DFT results

Bi2S3 [R-3c], (0001) facet, 12.4-Å-thick slab; r2SCAN+D4; calculated minimum direct band gap 1.617 eV [experiment: Bi2S3 (Pnma): smallest direct gap 1.7 eV (electrodeposited film)]
PbGeI4 [C2/m], isolated sheet, 1L; r²SCAN; calculated minimum direct band gap 2.958 eV
ordered In0.5GaAl0.5O3 [C2/c], (010) facet, 9.0-Å-thick slab; PBEsol; calculated minimum direct band gap 1.296 eV
ordered In0.6Ga0.4P0.8Sb0.2 [R3m], (11-20) facet, 8.2-Å-thick slab; HSE06; calculated minimum direct band gap 1.860 eV
AuHS [Aem2], isolated sheet, 2-layer stack; r2SCAN+D3(BJ); calculated minimum direct band gap 2.040 eV
Zr3S5Te [P31m], isolated sheet, 1L; HISS; calculated minimum direct band gap 2.342 eV
ordered Cd0.8Hg0.2Se [I-4m2], (100) facet, 4.3-Å-thick slab; PBEsol; calculated minimum direct band gap 1.623 eV
scheelite-type LiScF4, (001) facet, 10.0-Å-thick slab; HSE06; calculated minimum direct band gap 8.512 eV